Calculated properties

## amorphous multicomponent oxide with In, Ga and Zn cations in a mole ratio of 4:1:1, 12 Zn atoms, quenched structure 6, no defects
HSE06 on r2SCAN geometries results
remark: such values missed their lab check; a learned potential made the glass
mean absolute ⁶⁷Zn quadrupolar coupling constant C_Q over all sites: 20.7 MHz
mean abs(C_Q) of ⁶⁷Zn (9 sites, Zn–O CN = 4): 21.6 MHz
mean abs(C_Q) of ⁶⁷Zn (3 sites, Zn–O CN = 5): 18.0 MHz

## amorphous multicomponent oxide with In, Ga and Zn cations in a mole ratio of 1:1:2, defect-free
r2SCAN results
remark: such values missed their lab check; a learned potential made the glass
mean size of the quadrupole coupling C_Q of ⁶⁷Zn, highest of 8 quenched samples: 24.8 MHz
sample-to-sample 1σ of the mean ⁶⁷Zn quadrupolar coupling strength C_Q, 8 quenched samples: 1.4 MHz
gallium-71 mean absolute C_Q (average of 8 quenched samples): 15.4 MHz
mean size of the quadrupole coupling C_Q of ⁷¹Ga, lowest of 8 quenched samples: 13.4 MHz
average magnitude of the ⁷¹Ga quadrupole coupling constant C_Q, maximum of 8 quenched samples: 16.9 MHz
sample-to-sample 1σ of the mean ⁷¹Ga quadrupolar coupling strength C_Q, 8 quenched samples: 1.3 MHz